r2SCAN+U shifted to the HSE06 gap gives Cr3AlLi4O8 (space group P2/m) an onset of direct absorption at 1 per μm of 5.27 eV, a calculated onset above band gap of 0.11 eV, an onset of direct absorption at 10 per μm of 5.59 eV, a direct absorption at 589 nm of 0.00 per μm and an efficiency of an ideal solar cell 0.5 μm thick by direct absorption of 0.0 %.

r2SCAN shifted to the HSE06 gap gives TlCrP2S7 (space group C2) an onset of direct absorption at 1 per μm of 2.96 eV, a calculated onset above band gap of 0.09 eV, an onset of direct absorption at 10 per μm of 3.25 eV, a direct absorption at 589 nm of 0.00 per μm and an efficiency of an ideal solar cell 0.5 μm thick by direct absorption of 4.9 %.

r2SCAN shifted to the HSE06 gap gives NpPb2O5 (space group Immm) an onset of direct absorption at 1 per μm of 3.37 eV, a calculated onset above band gap of 0.34 eV, an onset of direct absorption at 10 per μm of 3.74 eV, a direct absorption at 589 nm of 0.00 per μm and an efficiency of an ideal solar cell 0.5 μm thick by direct absorption of 1.9 %.

r2SCAN shifted to the HSE06 gap gives AuSr2F6 (space group Cmce) an onset of direct absorption at 1 per μm of 5.92 eV, a calculated onset above band gap of 2.85 eV, an onset of direct absorption at 10 per μm of 6.12 eV, a direct absorption at 589 nm of 0.00 per μm and an efficiency of an ideal solar cell 0.5 μm thick by direct absorption of 0.1 %.

r2SCAN+U+rVV10 shifted to the HSE06 gap gives CdI2-type VI2 (space group P-3m1) an onset of direct absorption at 1 per μm of 3.80 eV, a calculated onset above band gap of 0.08 eV, an onset of direct absorption at 10 per μm of 3.98 eV, a direct absorption at 589 nm of 0.00 per μm and an efficiency of an ideal solar cell 0.5 μm thick by direct absorption of 0.2 %.

r2SCAN shifted to the HSE06 gap gives WCuBa2O6 (space group I4/mmm) an onset of direct absorption at 1 per μm of 3.81 eV, a calculated onset above band gap of 0.11 eV, an onset of direct absorption at 10 per μm of 4.19 eV, a direct absorption at 589 nm of 0.00 per μm and an efficiency of an ideal solar cell 0.5 μm thick by direct absorption of 0.2 %.

r2SCAN+rVV10 shifted to the HSE06 gap gives TlPaBr6 (space group R-3) an onset of direct absorption at 1 per μm of 3.22 eV, a calculated onset above band gap of 0.18 eV, an onset of direct absorption at 10 per μm of 3.38 eV, a direct absorption at 589 nm of 0.00 per μm and an efficiency of an ideal solar cell 0.5 μm thick by direct absorption of 2.7 %.

r2SCAN shifted to the HSE06 gap gives MoTbO4Cl (space group C2/m) (remark: 4f levels left out) an onset of direct absorption at 1 per μm of 4.46 eV, a calculated onset above band gap of 0.63 eV, an onset of direct absorption at 10 per μm of 5.08 eV, a direct absorption at 589 nm of 0.00 per μm and an efficiency of an ideal solar cell 0.5 μm thick by direct absorption of 0.0 %.

r2SCAN shifted to the HSE06 gap gives Ba3GeO5 (space group P4/ncc) an onset of direct absorption at 1 per μm of 5.35 eV, a calculated onset above band gap of 0.68 eV, an onset of direct absorption at 10 per μm of 6.35 eV, a direct absorption at 589 nm of 0.00 per μm and an efficiency of an ideal solar cell 0.5 μm thick by direct absorption of 0.0 %.

r2SCAN shifted to the HSE06 gap gives Al2CO (space group I-42d) an onset of direct absorption at 1 per μm of 3.34 eV, a calculated onset above band gap of 0.50 eV, an onset of direct absorption at 10 per μm of 4.33 eV, a direct absorption at 589 nm of 0.00 per μm and an efficiency of an ideal solar cell 0.5 μm thick by direct absorption of 1.6 %.

r2SCAN shifted to the HSE06 gap gives CuLi2Br2Cl (space group Cmc21) an onset of direct absorption at 1 per μm of 4.24 eV, a calculated onset above band gap of 0.15 eV, an onset of direct absorption at 10 per μm of 5.42 eV, a direct absorption at 589 nm of 0.00 per μm and an efficiency of an ideal solar cell 0.5 μm thick by direct absorption of 0.0 %.

r2SCAN+rVV10 shifted to the HSE06 gap predicts that C10H10Br2HgN6O2 (space group P-1) has an onset of direct absorption at 1 per μm of 3.63 eV, a calculated onset above band gap of 0.47 eV, an onset of direct absorption at 10 per μm of 4.49 eV, a direct absorption at 589 nm of 0.00 per μm and an efficiency of an ideal solar cell 0.5 μm thick by direct absorption of 1.2 %.

r2SCAN+rVV10 shifted to the HSE06 gap gives C14H8Cl2N2O2 (space group P21/c) an onset of direct absorption at 1 per μm of 3.59 eV, a calculated onset above band gap of 0.42 eV, an onset of direct absorption at 10 per μm of 3.64 eV, a direct absorption at 589 nm of 0.00 per μm and an efficiency of an ideal solar cell 0.5 μm thick by direct absorption of 1.2 %.

r2SCAN shifted to the HSE06 gap predicts that Pt2HfO6 (space group P-31m) has an onset of direct absorption at 1 per μm of 3.46 eV, a calculated onset above band gap of 0.17 eV, an onset of direct absorption at 10 per μm of 3.63 eV, a direct absorption at 589 nm of 0.00 per μm and an efficiency of an ideal solar cell 0.5 μm thick by direct absorption of 1.4 %.

r2SCAN shifted to the HSE06 gap predicts that PuLi3O4 (space group I4/mmm) has an onset of direct absorption at 1 per μm of 3.34 eV, a calculated onset above band gap of 0.55 eV, an onset of direct absorption at 10 per μm of 3.55 eV, a direct absorption at 589 nm of 0.00 per μm and an efficiency of an ideal solar cell 0.5 μm thick by direct absorption of 1.5 %.

r2SCAN+rVV10 shifted to the HSE06 gap predicts that Sn2K2RbCl7 (space group Imm2) has an onset of direct absorption at 1 per μm of 2.99 eV, a calculated onset above band gap of 0.00 eV, an onset of direct absorption at 10 per μm of 3.30 eV, a direct absorption at 589 nm of 0.00 per μm and an efficiency of an ideal solar cell 0.5 μm thick by direct absorption of 4.8 %.

r2SCAN+rVV10 shifted to the HSE06 gap predicts that LaTlCs2O4 (space group I-4) has an onset of direct absorption at 1 per μm of 3.95 eV, a calculated onset above band gap of 0.65 eV, an onset of direct absorption at 10 per μm of 4.28 eV, a direct absorption at 589 nm of 0.00 per μm and an efficiency of an ideal solar cell 0.5 μm thick by direct absorption of 0.1 %.

r2SCAN shifted to the HSE06 gap predicts that Cs4Hg3F10 (space group I4/mmm) has an onset of direct absorption at 1 per μm of 4.70 eV, a calculated onset above band gap of 1.89 eV, an onset of direct absorption at 10 per μm of 5.24 eV, a direct absorption at 589 nm of 0.00 per μm and an efficiency of an ideal solar cell 0.5 μm thick by direct absorption of 0.0 %.

r2SCAN+U shifted to the HSE06 gap predicts that UCrRbO6 (space group P21/c) has an onset of direct absorption at 1 per μm of 3.51 eV, a calculated onset above band gap of 0.00 eV, an onset of direct absorption at 10 per μm of 4.51 eV, a direct absorption at 589 nm of 0.00 per μm and an efficiency of an ideal solar cell 0.5 μm thick by direct absorption of 1.2 %.

r2SCAN+U shifted to the HSE06 gap gives CrPrTeO6 (space group P-31c) (remark: 4f levels left out) an onset of direct absorption at 1 per μm of 4.74 eV, a calculated onset above band gap of 0.30 eV, an onset of direct absorption at 10 per μm of 6.22 eV, a direct absorption at 589 nm of 0.00 per μm and an efficiency of an ideal solar cell 0.5 μm thick by direct absorption of 0.0 %.

r2SCAN shifted to the HSE06 gap gives Rb2IF5 (space group P-1) an onset of direct absorption at 1 per μm of 4.86 eV, a calculated onset above band gap of 0.15 eV, an onset of direct absorption at 10 per μm of 6.51 eV, a direct absorption at 589 nm of 0.00 per μm and an efficiency of an ideal solar cell 0.5 μm thick by direct absorption of 0.0 %.

r2SCAN+rVV10 shifted to the HSE06 gap gives C7H9N (space group Fdd2) an onset of direct absorption at 1 per μm of 5.26 eV, a calculated onset above band gap of 0.01 eV, an onset of direct absorption at 10 per μm of 5.36 eV, a direct absorption at 589 nm of 0.00 per μm and an efficiency of an ideal solar cell 0.5 μm thick by direct absorption of 0.0 %.

r2SCAN+rVV10 shifted to the HSE06 gap predicts that (NH4)2CdNi(SCN)6 (space group P21/c) has an onset of direct absorption at 1 per μm of 4.89 eV, a calculated onset above band gap of 0.55 eV, an onset of direct absorption at 10 per μm of 5.27 eV, a direct absorption at 589 nm of 0.00 per μm and an efficiency of an ideal solar cell 0.5 μm thick by direct absorption of 0.0 %.

r2SCAN shifted to the HSE06 gap gives Ti3Sn7O20 (space group Cmmm) an onset of direct absorption at 1 per μm of 4.51 eV, a calculated onset above band gap of 0.80 eV, an onset of direct absorption at 10 per μm of 5.12 eV, a direct absorption at 589 nm of 0.00 per μm and an efficiency of an ideal solar cell 0.5 μm thick by direct absorption of 0.0 %.

r2SCAN shifted to the HSE06 gap gives Rb3Pm(BO3)2 (space group P-3m1) (remark: 4f levels left out) an onset of direct absorption at 1 per μm of 5.50 eV, a calculated onset above band gap of 1.13 eV, an onset of direct absorption at 10 per μm of 6.70 eV, a direct absorption at 589 nm of 0.00 per μm and an efficiency of an ideal solar cell 0.5 μm thick by direct absorption of 0.0 %.

r2SCAN shifted to the HSE06 gap predicts that SmRbCs2F6 (space group P21/c) (remark: 4f levels left out) has an onset of direct absorption at 1 per μm of 8.48 eV, a calculated onset above band gap of 0.08 eV, an onset of direct absorption at 10 per μm of 9.55 eV, a direct absorption at 589 nm of 0.00 per μm and an efficiency of an ideal solar cell 0.5 μm thick by direct absorption of 0.0 %.

r2SCAN shifted to the HSE06 gap gives BeNa2Se2 (space group Ibam) an onset of direct absorption at 1 per μm of 3.92 eV, a calculated onset above band gap of 0.12 eV, an onset of direct absorption at 10 per μm of 4.55 eV, a direct absorption at 589 nm of 0.00 per μm and an efficiency of an ideal solar cell 0.5 μm thick by direct absorption of 0.1 %.

r2SCAN+rVV10 shifted to the HSE06 gap predicts that C5H8NO8PSr2 (space group P-1) has an onset of direct absorption at 1 per μm of 6.59 eV, a calculated onset above band gap of 0.73 eV, an onset of direct absorption at 10 per μm of 7.29 eV, a direct absorption at 589 nm of 0.00 per μm and an efficiency of an ideal solar cell 0.5 μm thick by direct absorption of 0.0 %.

r2SCAN shifted to the HSE06 gap gives K2BaBe2F8 (space group R-3m) an onset of direct absorption at 1 per μm of 9.87 eV, a calculated onset above band gap of 0.16 eV, an onset of direct absorption at 10 per μm of 10.37 eV, a direct absorption at 589 nm of 0.00 per μm and an efficiency of an ideal solar cell 0.5 μm thick by direct absorption of 0.0 %.

r2SCAN+U shifted to the HSE06 gap gives MnGe2F6 (space group C2/c) an onset of direct absorption at 1 per μm of 5.25 eV, a calculated onset above band gap of 0.13 eV, an onset of direct absorption at 10 per μm of 5.45 eV, a direct absorption at 589 nm of 0.00 per μm and an efficiency of an ideal solar cell 0.5 μm thick by direct absorption of 0.0 %.

r2SCAN shifted to the HSE06 gap predicts that PuCs3F7 (space group Cm) has an onset of direct absorption at 1 per μm of 6.15 eV, a calculated onset above band gap of 2.06 eV, an onset of direct absorption at 10 per μm of 7.05 eV, a direct absorption at 589 nm of 0.00 per μm and an efficiency of an ideal solar cell 0.5 μm thick by direct absorption of 0.0 %.

r2SCAN shifted to the HSE06 gap gives MoMgO4 (space group I41/amd) an onset of direct absorption at 1 per μm of 5.38 eV, a calculated onset above band gap of 0.19 eV, an onset of direct absorption at 10 per μm of 5.59 eV, a direct absorption at 589 nm of 0.00 per μm and an efficiency of an ideal solar cell 0.5 μm thick by direct absorption of 0.0 %.